compound, symmetry, system, method, result
Mg₃Te₂Se, Cmc2₁, -, r2SCAN+rVV10, mass density 3.67 g cm⁻³; decomposition energy ΔE_d (compound minus competing phases) 12 meV atom⁻¹; crystal binding energy relative to isolated atoms 3.35 eV atom⁻¹
CdGaSbS, Pmn21, temperature: 300, r2SCAN+rVV10, lattice thermal conductivity κ_L in the c direction at room temperature from the phonon BTE with the r2SCAN functional 8.83 W/(m K)
Ag₄HfTe₄, I4̄2m, -, TASK, calculated band gap 2.35 eV
Hf₆Cu₇Zn₁₆, Fm3̄m, -, r²SCAN, net magnetization 0.00 Bohr magnetons per atom